DFT results

- (101) surface of α-cristobalite SiO2 with 4.9 fluorine atoms per square nanometer, etch step (*O)2SiF2 + CF2(g) → (*O)SiF2-CF2-*O (CF2 inserting into the Si-O back bond; once the site has reacted with 1 HF), 1.63 nm² cell: RPBE//r²SCAN+rVV10 (remark: not checked against measurements) adsorption energy ΔE_ads of the unreacted species (more negative = more strongly bound) 0.09 eV, product energy minus the sum of the isolated reactant energies -0.17 eV, ΔE_rxn (separated reactants → product, best site found) -0.25 eV
- Br-covered Si(001)-2×1, reaction H2(g) + Br* → H* + HBr(g) (exchange with a surface group; the two bonds swap partners) at a surface Si atom, 2.36 nm² cell: ωB97M-V//r²SCAN+rVV10 with a CCSD(T) cluster correction (remark: not checked against measurements) E_ads of the unreacted molecule (negative = bound) -0.04 eV, reaction energy ΔE, separated reactants → separated products 0.75 eV, energy of the adsorbed products relative to the separated reactants, before desorption 0.60 eV, energy of desorption of the gaseous product 0.16 eV
- clean Si(001) 2×1, reaction C2H4(g) → C2H4* (addition to dangling bonds; one C atom bonds to each site) at the two atoms of one dimer (bare Ge and bare Ge), 2.36 nm² cell: r²SCAN+rVV10 (remark: not checked against measurements) E_ads of the unreacted molecule (negative = bound) -0.83 eV, reaction energy with the separated reactants as the zero of energy, to the product -1.46 eV
- hydroxylated α-Al2O3(0001), with 15.3 bridging OH per nm², reaction O-H* + Mo(NtBu)2(NMe2)2 → O-Mo(NtBu)2(NMe2)* + HNMe2 (first ligand exchange), 1.37 nm² cell: r²SCAN+rVV10 (remark: not checked against measurements) E_ads of the unreacted molecule (negative = bound) -1.03 eV
- clean rutile TiO2(110) surface, ligand transfer O* + NbF5 → O-NbF4* + F*, which hands F to a top Ti atom (originally bonded to 5 O), 1.15 nm² cell: ωB97M-V//r²SCAN+rVV10 (remark: not checked against measurements; sensitive to the slab's thickness) adsorption energy E_ads prior to reaction, with negative values for exothermic adsorption -2.04 eV, reaction energy with the separated reactants as the zero of energy -2.15 eV, ΔE_rxn (separated reactants → product, most favourable site found) -2.93 eV
- GaN (000-1) face covered with adsorbed hydrogen, reaction GaCH3(g) + H* → GaH(CH3)* (insertion in a surface bond) at a surface N atom, H on three top atoms in four, 1.05 nm² cell: r²SCAN+rVV10 (remark: not checked against measurements) E_ads of the unreacted molecule (negative = bound) -1.35 eV, reaction energy with the separated reactants as the zero of energy, to the product -1.60 eV
- AlN(10-10) at zero adsorbate coverage, etch step *NH + HF(g) → F (on 1 Al) + *NH-H (HF splitting its H-F bond; once the site has reacted with 1 HF), 0.93 nm² cell: rev-vdW-DF2//r²SCAN+rVV10 (remark: not checked against measurements) adsorption energy E_ads prior to reaction, with negative values for exothermic adsorption -1.33 eV, reaction energy with the separated reactants as the zero of energy -2.43 eV
- bare monoclinic HfO2(001), etch step *Hf + *OH + HF(g) → *Hf-F + H2O(g) (HF turning OH into H2O; once the site has reacted with 1 HF), 1.06 nm² cell: ωB97M-V//r²SCAN+rVV10 (remark: not checked against measurements; the surface is metastable, as it has a lower form) adsorption energy E_ads prior to reaction, with negative values for exothermic adsorption -0.79 eV, overall reaction energy, separated reactants to separated products 1.08 eV, overall reaction energy at the most favorable site found, separated reactants to separated products -0.07 eV, ΔE from separated reactants to adsorbed products, prior to desorption -0.82 eV